Compound	Case	Functional	Remark	Result
the aqueous oxidation of the Si-Si bond of Si(OH)3-SiH3 (a cluster model of silicon) by Cl2	3 further explicit waters, etchant at 1 mol/L, one-step oxidation	ωB97M-V/SMD//B3LYP-D4	this method missed its lab check	Δ‡G at 25 °C (greatest increase from the reactants or any preceding local minimum) 84.5 kJ/mol; log10 k (Eyring, per bond, k in s⁻¹, 25 °C, 1 M etchant) -2.0; Eyring log(k2/M⁻¹ s⁻¹) per bond at 25 °C and infinite dilution -2.0
aqueous cleavage of the Ge-O bond of Ge(OH)3-OSiH3 (a cluster model of SiGe's oxide) by HF2⁻ with NH4⁺	3 more waters included explicitly, 1 mol dm⁻³ etchant with its components already associated, proceeds associatively	ωB97M-V/C-PCM//B3LYP-D4	this method missed its lab check; the vibrations don't confirm a saddle	Δ‡G at 25 °C (greatest increase from the reactants or any preceding local minimum) 27.7 kJ/mol; base-10 logarithm of the per-bond Eyring rate in s⁻¹ at 25 °C and a pre-associated etchant concentration of 1 mol L⁻¹ 7.9